DFT results

Ni4ZrAs2 (P42/mnm, tetragonal) | r²SCAN | bulk modulus B 187 GPa
SnGa2MgAs4 (I-42m, tetragonal) | r2SCAN+rVV10 | bulk modulus B 64 GPa